First-principles data

Within transition-state theory on r2SCAN+rVV10, the reaction O-H* + RuCpEt(CO)2 → O-RuEt(CO)2* + CpH (RuCpEt(CO)2 = dicarbonyl(cyclopentadienyl)(ethyl)ruthenium) at a full inhibitor layer of (dimethylamino)trimethylsilane (bound by SiMe3(NMe2) + H* → SiC3H9* + C2H7N; 0.7 per nm²) on SiOCH, modeled as methylated amorphous SiO₂ with 2.8 Si-CH₃ and 1.4 OH per nm² (1.45 nm² surface unit cell, gas-phase pressure of 10 Pa) (remark: not checked against measurements; one patch of a glass that a learned potential made; the slab may have a lower form; with estimated vibrations) is found to have an activation energy for reaction out of the adsorbed state from the Arrhenius equation at 250 °C of 1.56 eV, a log10 of the forward prefactor in s⁻¹ at 250 °C, with the adsorbed state as the initial state of 12.4, a log10 of the rate constant from the adsorbed state in s⁻¹ at 250 °C of -2.6, a log10 of the rate constant of the reverse reaction in s⁻¹ at 250 °C of 9.9, an Arrhenius activation energy for desorption of the gaseous product at 250 °C of 0.84 eV and a lg(A/s⁻¹), desorption of the gaseous product, T = 250 °C of 17.5. The reaction Mo(CO)6 → Mo(CO)5* + CO on β-Si3N4(0001) with 6.0 Cl and 6.0 NH per nm² (1.50 nm² cell, gas at 10 Pa) was studied in transition-state theory on rev-vdW-DF2//r2SCAN+rVV10 (remark: this method missed its lab check on sticking probabilities), where its activation energy for reaction out of the adsorbed state from the Arrhenius equation at 250 °C equals 1.55 eV, its log10 of the rate constant from the adsorbed state in s⁻¹ at 250 °C equals -1.5, its log10 of the rate constant of the reverse reaction in s⁻¹ at 250 °C equals 8.4 and its log10 of the reaction probability per surface collision at 250 °C equals -16.1. The reaction O-H* + HfCl4 → O-HfCl3* + HCl at a full inhibitor layer of acetic acid (bound by AcOH + OH* → C2H3O2* + H2O; 5.4 per nm²), less one molecule per cell, on a-Al₂O₃ with an OH site density of 7.2 sites/nm² (1.11 nm² surface unit cell, gas-phase pressure of 10 Pa) was studied in transition-state theory on HSE06-D3(BJ)//r2SCAN+rVV10 (remark: not checked against measurements; one patch of a glass that a learned potential made; the reference layer relaxed to a lower form; the slab has a lower form; with estimated vibrations), where its activation energy for reaction out of the adsorbed state from the Arrhenius equation at 250 °C equals 1.92 eV, its log10 of the rate constant from the adsorbed state in s⁻¹ at 250 °C equals -5.4 and its log10 of the reaction probability per surface collision at 250 °C equals -6.1. The reaction O-H* + HfCp2Cl2 → O-Hf(C5H5)2Cl* + HCl (HfCp2Cl2 = dichlorobis(cyclopentadienyl)hafnium) at a full inhibitor layer of bis(dimethylamino)dimethylsilane (bound by SiMe2(NMe2)2 + H* → SiC4H12N* + C2H7N; 1.7 per nm²), less one molecule per cell, on a-HfO₂ with an OH site density of 6.7 sites/nm² (1.19 nm² surface unit cell, gas-phase pressure of 10 Pa) was studied in transition-state theory on rev-vdW-DF2//r2SCAN+rVV10 (remark: not checked against measurements; from a constrained structure, not a true saddle; one patch of a glass that a learned potential made; with estimated vibrations), where its activation energy for reaction out of the adsorbed state from the Arrhenius equation at 250 °C equals 1.43 eV, its log10 of the rate constant from the adsorbed state in s⁻¹ at 250 °C equals -0.3 and its log10 of the reaction probability per surface collision at 250 °C equals -7.7. Within transition-state theory on rev-vdW-DF2//r2SCAN+rVV10, the reaction HfCpCl3 → C5H4Cl3Hf* + H* (by C-H scission; HfCpCl3 = trichloro(cyclopentadienyl)hafnium) at a full inhibitor layer of acetylacetone (enol) (bound by Hacac → C5H7O2* + ½ H2; 2.5 per nm²) on bare Ru(0001) slab (1.57 nm² surface unit cell, gas-phase pressure of 10 Pa) (remark: not checked against measurements; the inhibitors move aside, over an unknown barrier; with estimated vibrations) is found to have an activation energy for reaction out of the adsorbed state from the Arrhenius equation at 250 °C of 0.59 eV, a log10 of the rate constant from the adsorbed state in s⁻¹ at 250 °C of 6.3, a log10 of the rate constant of the reverse reaction in s⁻¹ at 250 °C of 3.7 and a log10 of the reaction probability per surface collision at 250 °C of -6.4. Within transition-state theory on rev-vdW-DF2//r2SCAN+rVV10, the reaction HfCp(NMe2)3 → C11H22HfN3* + H* (by C-H scission; HfCp(NMe2)3 = (cyclopentadienyl)tris(dimethylamido)hafnium) at a full inhibitor layer of 1,2,4-triazole (bound by triazole → C2H3N3*; 2.7 per nm²), less one molecule per cell, on bare W(110) slab (1.48 nm² surface unit cell, gas-phase pressure of 10 Pa) (remark: not checked against measurements; with estimated vibrations) is found to have an activation energy for reaction out of the adsorbed state from the Arrhenius equation at 250 °C of 0.52 eV, a log10 of the rate constant from the adsorbed state in s⁻¹ at 250 °C of 8.1, a log10 of the rate constant of the reverse reaction in s⁻¹ at 250 °C of 0.5 and a log10 of the reaction probability per surface collision at 250 °C of 0.0.